Calculated properties

ωB97M-V//ωB97X-D3(BJ) run on gas-phase electron-impact dissociative ionization CoF₂(OH) + e⁻ → F⁺ + CoF(OH) + 2e⁻ (remark: not checked against measurements) finished: thermodynamic threshold energy at 0 K = 20.47 eV